DFT results

rev-vdW-DF2 run on tetragonal CdSn₃O₄ (P4mm), in the unit cell of MgSn₃O₄ finished: calculated E_gap = 0.2 eV
WC run on tetragonal Ni₂PdAl (P4/mmm) finished: calculated E_gap = 0.0 eV
vdW-DF-C09 run on PbP (R-3m) finished: electronic DOS in a window of about ±0.2 eV centered on the Fermi energy = 0.372 states/eV per atom, average Fermi velocity = 6.024 10⁵ m/s
DFT (LDA) run on orthorhombic CdAlNO (Pmc2₁) finished: hole effective mass m_h* harmonically averaged over directions = 1.024 m_e
TASK run on orthorhombic CsPo (Pbam) finished: calculated E_gap = 1.6 eV
MACE-MPA-0 (machine-learned potential) run on rhombohedral KNa₂YCl₆ (R3) finished: enthalpy of formation = -2.2 eV per atom
DFT (r2SCAN) run on orthorhombic Mg₂AgF₅ (Cmcm) finished: enthalpy of formation = -3.1 eV per atom
hybrid DFT (HSE06) run on tetragonal Na₂LiSbSe₄ (I-4) finished: absorption edge at α = 10 μm⁻¹ = 3.053 eV, power reflection coefficient at 589 nm = 16.96 %, RI at 589 nm = 2.401, imaginary refractive index (589 nm) = 0.000, RI at 193 nm = 1.927, imaginary refractive index (193 nm) = 1.605